DFT results

| formula | space group | system | method | remark | mean electron mass [electron masses] |
|---|---|---|---|---|---|
| In2AlP2As | P3m1 | - | WC | - | 0.06 |
| MoWO6 | Amm2 | +3% uniaxial strain along [010], other dimensions held | LDA | doubtful | 0.41 |
| GeSiO4 | I41md | - | GGA-PBEsol | - | 0.34 |
| TlLaAsCl | R3m | - | GGA-PBEsol | doubtful | 1.79 |